| compound | case | theory | remark | result |
|---|---|---|---|---|
| SiCl2(CH3)2 on the (111) surface of iridium | - | RPBE//rev-vdW-DF2 | the same calculation in rev-vdW-DF2 missed its lab check | Ead (negative = bound) 0.40 eV; reaction energy of formation from gaseous CH4, SiH4, HCl and H2 -0.61 eV |
| CF2 adsorbate on Si(111) with a complete Si–H termination layer | coverage 0.87 × 10¹⁴ cm⁻², molecular state | RPA@PBEsol//r2SCAN+rVV10 | not checked against measurements; at best metastable, as a reacted form is lower in r2SCAN+rVV10 | energy of adsorption, negative when adsorption is favorable -0.02 eV |
| HCl on the W-ended clean WC(0001) slab | coverage 1.14 × 10¹⁴ cm⁻², molecular state | r2SCAN+rVV10 | this method missed its lab check; at best metastable, as a reacted form is lower in r2SCAN+rVV10 | energy of adsorption, negative when adsorption is favorable -0.41 eV |
| Ta(NtBu)(NEt2)3 adsorbed on amorphous Al2O3 with 7.2 OH per nm² | coverage 0.45 × 10¹⁴ cm⁻², molecular state | HSE06-D3//r2SCAN+rVV10 | not checked against measurements; one small patch, and a learned potential made the glass; the surface is metastable, as it has a lower form; at best metastable, as a reacted form is lower in r2SCAN+rVV10 | energy of adsorption, negative when adsorption is favorable -1.49 eV |
| AlH3(N(CH3)3) adsorbed on Al-terminated θ-CuAl2(001) precovered with 2.2 dmap per nm² | 1.83 nm² cell, dmap: 1-dimethylamino-2-propoxide | rev-vdW-DF2 | this method missed its lab check on clean surfaces; the surface itself rearranges | Ead (negative = bound) -0.98 eV |
| GaMe3 adsorbed on hydroxylated β-Ga2O3(010), with 5.8 terminal OH and 5.8 bridging OH per nm² | coverage 0.73 × 10¹⁴ cm⁻², molecular state | r2SCAN+rVV10 | not checked against measurements | energy of adsorption, negative when adsorption is favorable -1.11 eV |
| atomic O adsorbed on bare Pd(111) | coverage 0.95 per nm² | rev-vdW-DF2 | the same calculation in r2SCAN+rVV10 missed its lab check | energy of adsorption, negative when adsorption is favorable -4.55 eV; E_ads (vs. ½ O2) -1.47 eV |
| SiF4 adsorbed on the Si-terminated TaSi2(10-12) surface | - | optB88-vdW//rev-vdW-DF2 | the same calculation in rev-vdW-DF2 missed its lab check | Ead (negative = bound) -0.30 eV; ΔEf (vs. HF(g), SiH4(g), H2(g)) -5.66 eV |
| BI3 adsorbed on Mo(110) precovered with 23.2 B per nm² | 1.12 nm² cell | rev-vdW-DF2 | this method missed its lab check on clean surfaces; an adsorbed state may be short-lived | Ead (negative = bound) -1.74 eV |
| SiMe3(NMe2) adsorbed on hydroxylated monoclinic ZrO2(-111), with 4.5 bridging OH per nm² | coverage 0.75 per nm², intact | RPBE-D3//r2SCAN+rVV10 | not checked against measurements; a bond of the surface opens | energy of adsorption, negative when adsorption is favorable -0.98 eV |
| RuO4 adsorbed on Ru(0001) already carrying 5.9 NH adsorbates per square nanometre | periodic surface cell of 1.02 square nanometres | RPBE//rev-vdW-DF2 | the same calculation in rev-vdW-DF2 missed its lab check on clean surfaces; an adsorbed state may be short-lived | Ead (negative = bound) -1.92 eV |
| EtSH/In0.5Ga0.5As(110) (clean surface) | coverage 0.69 × 10¹⁴ cm⁻², molecular state | RPBE-D3//r2SCAN+rVV10 | the same calculation in r2SCAN+rVV10 missed its lab check; the alloy is an ordered stand-in | energy of adsorption, negative when adsorption is favorable -0.85 eV |
| H2S adsorbed on bare tetragonal W2N(001), of the β-Mo2N type | coverage 0.68 per nm², intact | vdW-DF2 | the same calculation in r2SCAN+rVV10 missed its lab check; the clean slab may have lower forms; the surface is metastable, as it has a lower form; at best metastable, as a reacted form is lower in r2SCAN+rVV10; a bond of the surface opens | energy of adsorption, negative when adsorption is favorable -0.64 eV |
| NO on an isolated monolayer of MoS2 | coverage 0.72 × 10¹⁴ cm⁻², molecular state | rev-vdW-DF2//r2SCAN+rVV10 | not checked against measurements | energy of adsorption, negative when adsorption is favorable -0.14 eV |
| NO on dried a-SiO2, free OH density 1.4 × 10¹⁴ cm⁻², with strained, exposed Si | coverage 0.69 × 10¹⁴ cm⁻², molecular state | rev-vdW-DF2//r2SCAN+rVV10 | the same calculation in r2SCAN+rVV10 missed its lab check; one small patch, and a learned potential made the glass; the surface is metastable, as it has a lower form | energy of adsorption, negative when adsorption is favorable -0.22 eV |
| CH3* on N/Ti-terminated TiN(100) | - | rev-vdW-DF2 | this method missed its lab check | Ead (negative = bound) -1.82 eV; formation energy w.r.t. CH4(g) + H2(g) 0.64 eV |
| SiCl3I on Si-terminated C54 TiSi2(111) with 8.8 preadsorbed Si atoms per nm² | periodic surface cell of 1.36 square nanometres | optB88-vdW//rev-vdW-DF2 | the same calculation in rev-vdW-DF2 missed its lab check on clean surfaces | Ead (negative = bound) -0.61 eV; E_ads − E_ads(clean surface), positive if weaker -0.03 eV |
| chlorine adatom on the aluminum-terminated RuAl(100) surface | - | rev-vdW-DF2 | this method missed its lab check | Ead (negative = bound) -4.21 eV; formation energy w.r.t. HCl(g) + H2(g) -1.93 eV |
| SiFI3* on Co/Si-terminated CoSi(100) | - | r2SCAN+rVV10//rev-vdW-DF2 | the same calculation in rev-vdW-DF2 missed its lab check; the slab's lower magnetic state isn't used | Ead (negative = bound) -3.00 eV; reaction energy of formation from gaseous HF, SiH4, HI and H2 -6.32 eV |
| TaCl5 adsorbed on hydroxylated hexagonal La2O3(0001), with 10.0 OH per nm² | coverage 0.83 per nm², intact | HSE06-D3//r2SCAN+rVV10 | not checked against measurements; one of several forms of this termination; the surface is metastable, as it has a lower form; a bond of the surface opens | energy of adsorption, negative when adsorption is favorable -4.54 eV |
| SiH4 on aminated monoclinic-phase HfO2(001), 3.8 μ₂-NH2 and 3.8 μ₂-OH per nm² | coverage 0.95 × 10¹⁴ cm⁻², molecular state | rev-vdW-DF2//r2SCAN+rVV10 | not checked against measurements; the surface is metastable, as it has a lower form | energy of adsorption, negative when adsorption is favorable -0.28 eV |
| adsorbed Cl atom on Cl-precovered Rh(111), precoverage 6.0 × 10¹⁴ cm⁻² | periodic surface cell of 1.01 square nanometres | rev-vdW-DF2 | this method missed its lab check on clean surfaces | Ead (negative = bound) -3.02 eV; E_ads − E_ads(clean surface), positive if weaker 0.58 eV |
| CO2 on the Mo/Si-terminated (110) surface of tetragonal MoSi2 | - | r2SCAN+rVV10//rev-vdW-DF2 | the same calculation in rev-vdW-DF2 missed its lab check | Ead (negative = bound) -1.12 eV; ΔEf (vs. H2O(g), CH4(g), H2(g)) 1.21 eV |
| [AlMe2(OiPr)]2 adsorbed on bare Cu(111) | coverage 0.67 × 10¹⁴ cm⁻², molecular state | rev-vdW-DF2 | the same calculation in r2SCAN+rVV10 missed its lab check | energy of adsorption, negative when adsorption is favorable -0.89 eV |
| SiMe3(OEt) adsorbed on diamond(100)-(2×1), with one H on each dimer atom | coverage 0.99 × 10¹⁴ cm⁻², molecular state | RPBE-D3//r2SCAN+rVV10 | not checked against measurements | energy of adsorption, negative when adsorption is favorable -0.50 eV |
| AlMe3 adsorbed on fluorinated bixbyite In2O3(111), with 3.4 bridging F per nm² | coverage 0.56 × 10¹⁴ cm⁻², molecular state | RPBE-D3//r2SCAN+rVV10 | not checked against measurements; counts from the monomer, though the vapour can be largely dimers; at best metastable, as a reacted form is lower in r2SCAN+rVV10 | energy of adsorption, negative when adsorption is favorable -1.41 eV |
| GeH4 adsorbed on the fluorinated wurtzite ZnO(10-10) surface with a surface F density of 11.9 nm⁻² | coverage 0.75 × 10¹⁴ cm⁻², molecular state | r2SCAN+rVV10 | not checked against measurements; the surface is metastable, as it has a lower form | energy of adsorption, negative when adsorption is favorable -0.38 eV |
| H2O adsorption complex on clean Ni(100) | coverage 1.04 × 10¹⁴ cm⁻², molecular state | r2SCAN+rVV10 in VASP | this method missed its lab check | energy of adsorption, negative when adsorption is favorable -0.73 eV |
| HN(CH3)2* on Al/Co-terminated CoAl(110) | - | rev-vdW-DF2 | this method missed its lab check | Ead (negative = bound) -1.09 eV; ΔEf (vs. CH4(g), NH3(g), H2(g)) 0.80 eV |
| RuCp2 adsorbed on bare β-Mo2N(001) | coverage 0.69 × 10¹⁴ cm⁻², molecular state | r2SCAN+rVV10 | this method missed its lab check; partly dissociated, with a bond stretched by over 18%; the surface is metastable, as it has a lower form; a bond of the surface opens | energy of adsorption, negative when adsorption is favorable -2.29 eV |
| AlCl3 over fluorinated rutile SnO2(110) bearing F at 4.7 nm⁻² in terminal and 4.7 nm⁻² in bridging sites | coverage 0.78 × 10¹⁴ cm⁻², molecular state | RPBE-D3//r2SCAN+rVV10 | not checked against measurements; the gap nearly closes, so it's sensitive to the cell and method; depends on the slab's thickness; counts from the monomer, though the vapour can be largely dimers; at best metastable, as a reacted form is lower in r2SCAN+rVV10 | energy of adsorption, negative when adsorption is favorable -0.99 eV |
| NH3 on bare Ge(111)-(2×2) featuring adatoms and rest atoms | coverage 0.60 × 10¹⁴ cm⁻², molecular state | RPBE-D3//r2SCAN+rVV10 | the same calculation in r2SCAN+rVV10 missed its lab check; a bond of the surface opens | energy of adsorption, negative when adsorption is favorable -0.42 eV |